Calculated properties

| Compound | Symmetry | Case | Method | Remark | Result |
|---|---|---|---|---|---|
| AlB$_5$N$_6$ | C2, no. 5 | germanium incorporated on the boron sublattice (Ge$_\text{B}$) (site 2 of 3), 1 in 20 | HSE06 | doubtful: the cell isn't fully relaxed | energy of substitution 6.41 eV |
| Ti$_3$Cu$_2$O | P4$_1$32, no. 213 | (0 0 1) surface, 8.3 Å film | r2SCAN | - | WF 3.83 eV |